HSE predicts that Ta_Zr in InTiZr2 (P4/mmm, #123) (1 out of 16) has a density of states within about 0.4 eV of the Fermi level of 0.790 states/eV per atom.
GGA-PBEsol gives In_Co in CaF2-type cobalt disilicide (1 out of 16) a density of states within about 0.4 eV of the Fermi level of 0.317 states/eV per atom.
LDA gives Cu3MoTe4 (P-43m, #215) a density of states within about 0.4 eV of the Fermi level of 0.709 states/eV per atom.
r²SCAN predicts that neutral Cu_i in AgAu2CuIn2 (P-4m2, #115) (24 atoms per supercell) has a density of states within about 0.4 eV of the Fermi level of 0.338 states/eV per atom.
LDA gives Mo_W (site 1 of 2) in CoRu5W2 (Amm2, #38) (1 out of 8) a density of states within about 0.4 eV of the Fermi level of 0.930 states/eV per atom.
LDA predicts that Al4Zr2C5 (R-3m) has a density of states within about 0.4 eV of the Fermi level of 0.169 states/eV per atom.
LDA predicts that CoNi4Si10 (C2/m) has a density of states within about 0.4 eV of the Fermi level of 0.237 states/eV per atom.
r²SCAN predicts that LaRu2YZn (Imm2, #44) has a density of states within about 0.4 eV of the Fermi level of 0.727 states/eV per atom.
HSE predicts that Cd substituting for Sn in Y3RhPd2Sn3 (P31m) (1 in 9) has a density of states within about 0.4 eV of the Fermi level of 0.357 states/eV per atom.
vdW-DF-cx gives C2Hf3N2Zr5 (C2, #5) a density of states within about 0.4 eV of the Fermi level of 0.551 states/eV per atom.
optPBE-vdW predicts that a neutral Ta vacancy (site 1 of 2) in Ti2CrTa3C6 (C2/m) (24-atom cell) has a density of states within about 0.4 eV of the Fermi level of 0.360 states/eV per atom, a spin polarisation near the Fermi level of 15.40 %, a net spin moment of the cell of 1.813 μB and a largest spin moment on one atom of 1.118 μB.
HSE gives Mo2NbSe8V (P-6m2, #187) a density of states within about 0.4 eV of the Fermi level of 0.230 states/eV per atom, a spin polarisation near the Fermi level of 11.55 % and a largest spin moment on one atom of 1.362 μB.